compound & symmetry & functional & remark & E$_{form}$ [eV atom⁻¹] \\
\hline
tetragonal NaLaOSe & P4/nmm, tetragonal & SevenNet-l3i5 (machine-learned potential) & - & -2.31 \\
cubic Li$_3$NaBr$_4$ & Pm$\bar{3}$m, cubic & DFT (LDA) & - & -1.80 \\
orthorhombic PbCu$_2$SeTe$_2$ & Cmc2$_1$, orthorhombic & DFT (LDA) & doubtful: it includes the strain energy of another functional's geometry & -0.07 \\
rhombohedral Pt$_3$PdNi$_2$Sb$_6$ & R$\bar{3}$, rhombohedral & MACE-MPA-0 (machine-learned potential) & - & -0.40 \\